Simulation summary

When Mg3Al3N5 (R3m) is calculated with r2SCAN, the calculated minimum direct energy gap is 2.71 eV. We ran r2SCAN+U on orthorhombic gallium orthovanadate (GaVO4) (Cmcm) and found that its ε_s is 10.4. When trigonal Cs12BaSn5I12 (P3m1) (wavelength: 555, thickness: 200) is calculated with r2SCAN, from the optical spectrum, the plasma frequency ω_p of the free electrons is 2.03 eV. We ran r2SCANh on orthorhombic bismuth orthotantalate (BiTaO4) (Pnna) (remark: without LO-TO splitting) and found that its maximum zone-center phonon frequency (no LO-TO splitting) is 918 cm-1.